| Crystal | Symmetry | Case | Method | Calculated band gap E_g [eV] | experiment |
|---|---|---|---|---|---|
| SrHN (010) surface | Cmcm | 12.6 Å film | PBEsol | 0.7 | - |
| beta-dimagnesium silicide (111) surface | - | 3.7 Å film | r2SCAN | 1.2 | bulk Mg2Si (cubic, Fm-3m): band gap = 0.77 eV |
| monoclinic Pt₃Si (110) surface | - | 13.6 Å film | HISS | 0.0 | - |
| ordered Hf₀.₅Zr₀.₅Sn₃S₈ | Cm | - | HSE06+D3(BJ) | 1.9 | - |
| CdLiRbS₂ | F222 | - | DD-r2SCANH | 3.8 | - |
| LuYSrF₈ | C2 | - | r2SCAN | 7.5 | - |
| Al₂Ni₃Ru₂Si₃ | Amm2 | - | revTPSS | 0.0 | - |
| AuV₈ | I4/mmm | - | HISS | 0.0 | - |